With HSE06 + Boltzmann transport with a constant mean free path, we obtain for iridium ditelluride [No. 12] (r2SCAN-optimized geometry with lattice parameters b < c < a) (remark: not checked against measurements) a transverse orbital magnetoresistance Δρ/ρ at Bλ = 100 T nm (averaged over three axes) of 0.78 %, a transverse orbital magnetoresistance Δρ/ρ at Bλ = 1000 T nm (averaged over three axes) of 31 %, a longitudinal orbital MR (three-axis average, field × mean free path = 100 T nm) of 0.59 % and a longitudinal orbital MR (three-axis average, field × mean free path = 1000 T nm) of 22 %. With PBEsol + Boltzmann transport with a constant mean free path, we obtain for MgAg$_{2}$In [No. 225] (structure optimized with r2SCAN) (remark: not checked against measurements; the lattice has imaginary phonons at 295 K in one or more functionals) a transverse orbital magnetoresistance Δρ/ρ at Bλ = 100 T nm (averaged over three axes) of 1.3 %, a transverse orbital magnetoresistance Δρ/ρ at Bλ = 1000 T nm (averaged over three axes) of 27 %, a longitudinal orbital MR (three-axis average, field × mean free path = 100 T nm) of 0.69 % and a longitudinal orbital MR (three-axis average, field × mean free path = 1000 T nm) of 18 %. With HSE06 + Boltzmann transport with a constant mean free path, we obtain for mercury [No. 229] (structure optimized with r2SCAN) (remark: not checked against measurements; the lattice has imaginary phonons at 295 K in one or more functionals) a transverse orbital magnetoresistance Δρ/ρ at Bλ = 100 T nm (averaged over three axes) of 0.87 %, a transverse orbital magnetoresistance Δρ/ρ at Bλ = 1000 T nm (averaged over three axes) of 37 %, a longitudinal orbital MR (three-axis average, field × mean free path = 100 T nm) of 0.38 % and a longitudinal orbital MR (three-axis average, field × mean free path = 1000 T nm) of 14 %. With r²SCAN + spin-orbit coupling + Boltzmann transport with a constant mean free path, we obtain for LuPdGa [No. 62] (geometry optimized at the r²SCAN level, axis convention b < a < c) (remark: not checked against measurements) a transverse orbital magnetoresistance Δρ/ρ at Bλ = 100 T nm (averaged over three axes) of 3.4 %, a transverse orbital magnetoresistance Δρ/ρ at Bλ = 1000 T nm (averaged over three axes) of 65 %, a longitudinal orbital MR (three-axis average, field × mean free path = 100 T nm) of 1.1 % and a longitudinal orbital MR (three-axis average, field × mean free path = 1000 T nm) of 16 %. With r²SCAN + Boltzmann transport with a constant mean free path, we obtain for Zr5Pt3 [P63/mcm] (r2SCAN structure) (remark: not checked against measurements) a transverse orbital magnetoresistance Δρ/ρ at Bλ = 100 T nm (averaged over three axes) of 4.7 %, a transverse orbital magnetoresistance Δρ/ρ at Bλ = 1000 T nm (averaged over three axes) of 82 %, a longitudinal orbital MR (three-axis average, field × mean free path = 100 T nm) of 2.2 % and a longitudinal orbital MR (three-axis average, field × mean free path = 1000 T nm) of 23 %. With r²SCAN + spin-orbit coupling + Boltzmann transport with a constant mean free path, we obtain for LaIr$_{2}$As$_{2}$ [No. 129] (structure optimized with r2SCAN) (remark: not checked against measurements) a transverse orbital magnetoresistance Δρ/ρ at Bλ = 100 T nm (averaged over three axes) of 1.6 %, a transverse orbital magnetoresistance Δρ/ρ at Bλ = 1000 T nm (averaged over three axes) of 39 %, a longitudinal orbital MR (three-axis average, field × mean free path = 100 T nm) of 0.34 % and a longitudinal orbital MR (three-axis average, field × mean free path = 1000 T nm) of 7.6 %. Calculations on ZrPtGe [Pnma] (r2SCAN structure, axes b < a < c) with PBEsol + Boltzmann transport with a constant mean free path (remark: not checked against measurements; its Fermi surface is small, so slight doping could change this greatly) yield a transverse orbital magnetoresistance Δρ/ρ at Bλ = 100 T nm (averaged over three axes) of 4.6 %, a transverse orbital magnetoresistance Δρ/ρ at Bλ = 1000 T nm (averaged over three axes) of 160 %, a longitudinal orbital MR (three-axis average, field × mean free path = 100 T nm) of 0.96 % and a longitudinal orbital MR (three-axis average, field × mean free path = 1000 T nm) of 15 %. Calculations on Zr$_{3}$Al$_{4}$C$_{6}$ [No. 166] (structure optimized with r2SCAN) with r²SCAN + Boltzmann transport with a constant mean free path (remark: not checked against measurements) yield a transverse orbital magnetoresistance Δρ/ρ at Bλ = 100 T nm (averaged over three axes) of 2.9 %, a transverse orbital magnetoresistance Δρ/ρ at Bλ = 1000 T nm (averaged over three axes) of 91 %, a longitudinal orbital MR (three-axis average, field × mean free path = 100 T nm) of 1.5 % and a longitudinal orbital MR (three-axis average, field × mean free path = 1000 T nm) of 32 %. Calculations on Lu3BC3 [Cmcm] (r2SCAN structure, axes a < b < c) with r²SCAN + spin-orbit coupling + Boltzmann transport with a constant mean free path (remark: not checked against measurements) yield a transverse orbital magnetoresistance Δρ/ρ at Bλ = 100 T nm (averaged over three axes) of 0.99 %, a transverse orbital magnetoresistance Δρ/ρ at Bλ = 1000 T nm (averaged over three axes) of 37 %, a longitudinal orbital MR (three-axis average, field × mean free path = 100 T nm) of 0.11 % and a longitudinal orbital MR (three-axis average, field × mean free path = 1000 T nm) of 1.5 %. Calculations on NaTl-type LiZn [Fd-3m] (r2SCAN structure) with LAK + Boltzmann transport with a constant mean free path (remark: not checked against measurements) yield a transverse orbital magnetoresistance Δρ/ρ at Bλ = 100 T nm (averaged over three axes) of 0.45 %, a transverse orbital magnetoresistance Δρ/ρ at Bλ = 1000 T nm (averaged over three axes) of 17 %, a longitudinal orbital MR (three-axis average, field × mean free path = 100 T nm) of 0.28 % and a longitudinal orbital MR (three-axis average, field × mean free path = 1000 T nm) of 8.8 %. Calculations on YMg$_{4}$Cu [No. 65] (r2SCAN-optimized geometry with lattice parameters c < a < b) with LAK + Boltzmann transport with a constant mean free path (remark: not checked against measurements) yield a transverse orbital magnetoresistance Δρ/ρ at Bλ = 100 T nm (averaged over three axes) of 8.0 %, a transverse orbital magnetoresistance Δρ/ρ at Bλ = 1000 T nm (averaged over three axes) of 100 %, a longitudinal orbital MR (three-axis average, field × mean free path = 100 T nm) of 4.2 % and a longitudinal orbital MR (three-axis average, field × mean free path = 1000 T nm) of 37 %. Calculations on B1 yttrium arsenide (structure optimized with r2SCAN) with r²SCAN + Boltzmann transport with a constant mean free path (remark: not checked against measurements) yield a transverse orbital magnetoresistance Δρ/ρ at Bλ = 100 T nm (averaged over three axes) of 2.5 %, a transverse orbital magnetoresistance Δρ/ρ at Bλ = 1000 T nm (averaged over three axes) of 130 %, a longitudinal orbital MR (three-axis average, field × mean free path = 100 T nm) of 0.20 % and a longitudinal orbital MR (three-axis average, field × mean free path = 1000 T nm) of 1.9 %. Calculations on Heusler Cu2ZrAl [Fm-3m] (r2SCAN structure) with r²SCAN + spin-orbit coupling + Boltzmann transport with a constant mean free path (remark: not checked against measurements) yield a transverse orbital magnetoresistance Δρ/ρ at Bλ = 100 T nm (averaged over three axes) of 0.19 %, a transverse orbital magnetoresistance Δρ/ρ at Bλ = 1000 T nm (averaged over three axes) of 11 %, a longitudinal orbital MR (three-axis average, field × mean free path = 100 T nm) of 0.27 % and a longitudinal orbital MR (three-axis average, field × mean free path = 1000 T nm) of 14 %. With r²SCAN + spin-orbit coupling + Boltzmann transport with a constant mean free path, we obtain for RhZn$_{13}$ [No. 12] (r²SCAN geometry, cell setting with c < b < a) (remark: not checked against measurements) a transverse orbital magnetoresistance Δρ/ρ at Bλ = 100 T nm (averaged over three axes) of 2.7 %, a transverse orbital magnetoresistance Δρ/ρ at Bλ = 1000 T nm (averaged over three axes) of 52 %, a longitudinal orbital MR (three-axis average, field × mean free path = 100 T nm) of 1.2 % and a longitudinal orbital MR (three-axis average, field × mean free path = 1000 T nm) of 23 %. With PBEsol + Boltzmann transport with a constant mean free path, we obtain for Nb$_{3}$Au$_{2}$ [No. 139] (structure optimized with r2SCAN) (remark: not checked against measurements) a transverse orbital magnetoresistance Δρ/ρ at Bλ = 100 T nm (averaged over three axes) of 1.8 %, a transverse orbital magnetoresistance Δρ/ρ at Bλ = 1000 T nm (averaged over three axes) of 44 %, a longitudinal orbital MR (three-axis average, field × mean free path = 100 T nm) of 0.98 % and a longitudinal orbital MR (three-axis average, field × mean free path = 1000 T nm) of 24 %. With r²SCAN + spin-orbit coupling + Boltzmann transport with a constant mean free path, we obtain for LaAuAl$_{3}$ [No. 107] (structure optimized with r2SCAN) (remark: not checked against measurements) a transverse orbital magnetoresistance Δρ/ρ at Bλ = 100 T nm (averaged over three axes) of 0.55 %, a transverse orbital magnetoresistance Δρ/ρ at Bλ = 1000 T nm (averaged over three axes) of 21 %, a longitudinal orbital MR (three-axis average, field × mean free path = 100 T nm) of 0.20 % and a longitudinal orbital MR (three-axis average, field × mean free path = 1000 T nm) of 7.0 %.